DFT results

DFT (PBEsol) predicts that hexagonal diamond elemental silicon has a conduction-band effective mass of 0.27 mₑ. As measured, Si (phase not stated) has an electron mass of 0.19 m_e (smallest effective mass). DFT (PBEsol) predicts that Ba₃ZrTi₂O₉ (P4mm) (under uniaxial strain of +2.4% in the [100] direction) has a conduction-band effective mass of 0.65 mₑ. DFT (PBE) predicts that La₃YO₆ (P3m1) (under biaxial strain of +1% in the (0001) plane, other dimensions fixed) (remark: doubtful) has a conduction-band effective mass of 1.26 mₑ. mBJ predicts that KCa₄AsO₃ (P6̄m2) (-3% biaxial strain parallel to (101̄0)) has a conduction-band effective mass of 0.75 mₑ. GLLB-SC gives Ga₂B₃N₃P₂ (Cm) (at 5 GPa) a conduction-band effective mass of 0.44 mₑ. DFT (LDA) gives Li₂LuCl₅ (I4/m) (under uniaxial strain of -2.25% in the [110] direction) (remark: doubtful) a conduction-band effective mass of 1.05 mₑ. DFT (r2SCAN) gives HgZnS2 (P63mc) (+2.25% uniaxial strain along [1-100]) a conduction-band effective mass of 0.10 mₑ. GLLB-SC gives Sn₂ZrS₆ (P3̄m1) (lattice parameters set to Sn₂PtS₆ values) a conduction-band effective mass of 0.62 mₑ. DFT (PBEsol) predicts that Ga₃AlN₄ (Cm) (under uniaxial strain of -3% in the [001] direction) has a conduction-band effective mass of 0.21 mₑ. AM05 predicts that BaZnF4 (Cmc21) has a conduction-band effective mass of 0.52 mₑ. WC predicts that CaPbO3 (I4/mcm) (remark: doubtful: the gap is so narrow that the bands may be inverted) has a conduction-band effective mass of 0.16 mₑ. DFT (PBEsol) gives InGa₃Se₃S (P3m1) (-2% biaxial strain parallel to (0001)) a conduction-band effective mass of 0.13 mₑ. TPSS predicts that AlPN2 (R3m) (remark: doubtful) has a conduction-band effective mass of 0.50 mₑ. rev-vdW-DF2 gives InBN2 (Aem2) a conduction-band effective mass of 0.48 mₑ. SCAN predicts that sodium biselenate (NaHSeO₄) (P2₁/c) has a conduction-band effective mass of 0.63 mₑ. DFT (PBEsol) predicts that paraelectric lithium metatantalate (+1.5% biaxial strain parallel to (0001)) (remark: doubtful) has a conduction-band effective mass of 0.60 mₑ. vdW-DF-cx gives K₂NaCl₃ (I4/mmm) a conduction-band effective mass of 0.46 mₑ. LAK gives moschelite (HgI) (I4/mmm) a conduction-band effective mass of 0.21 mₑ. DFT (PBE) gives sodium trifluoromanganate (NaMnF₃) (Pm3̄m) (remark: not the ground state; doubtful: the gap is so narrow that the bands may be inverted) a conduction-band effective mass of 0.54 mₑ. PW91 predicts that Mg₂Hg₂Se₃Te (Cm) (remark: doubtful: the gap is so narrow that the bands may be inverted) has a conduction-band effective mass of 0.07 mₑ. DFT (PBEsol) predicts that LuKTe₂ (I4/mcm) (lattice parameters set to LuTlTe₂ values) has a conduction-band effective mass of 1.05 mₑ. DFT (LDA) gives ScGe₂SbTe₅ (P3m1) (remark: doubtful) a conduction-band effective mass of 0.26 mₑ. DFT (r2SCAN) gives hafnium zirconate (HfZrO₄) (Pc) (at 12 GPa) (remark: doubtful) a conduction-band effective mass of 1.88 mₑ. MS2 predicts that dipotassium telluride (K₂Te) (Fm3̄m) has a conduction-band effective mass of 0.33 mₑ. vdW-DF-cx gives Sr₂HfTiO₆ (Amm2) (+1.5% biaxial strain parallel to (001)) a conduction-band effective mass of 1.94 mₑ. DFT (LDA) gives SnGeS₃Se (P1) a conduction-band effective mass of 0.25 mₑ. DFT (PBEsol) gives Sr3ZrTi2O9 (P4/mmm) a conduction-band effective mass of 0.61 mₑ. revPBE predicts that GaAl₆P₇ (R3m) has a conduction-band effective mass of 0.35 mₑ. DFT (PBE) predicts that MgZn₂O₃ (Cm) (under uniaxial strain of +2.4% in the [100] direction) (remark: doubtful: the differences between the cells may be largely numerical noise or rounding) has a conduction-band effective mass of 0.23 mₑ. DFT (LDA) gives Hf₂ZrGeO₈ (Cm) (lattice parameters set to Hf₂TiGeO₈ values) a conduction-band effective mass of 0.91 mₑ. DFT (PBEsol) gives NaAlTe₂ (I4/mcm) (under uniaxial strain of +4.5% in the [100] direction) a conduction-band effective mass of 0.28 mₑ. DFT (LDA) gives SnGe₂N₄ (Imma) (-1% biaxial strain parallel to (001)) a conduction-band effective mass of 0.17 mₑ.